Computed values

Task: estimate the hybrid DFT (HSE06) result for Ru on W's site beside an adatom of H in free-standing monolayer 2H-WSe2 (remark: the same atoms are lower as another defect; a hybrid suits the metal reservoir poorly; not checked against measurements).
Answer: formation energy when neutral (from hcp Ru, H2 gas and bcc W) 2.48 eV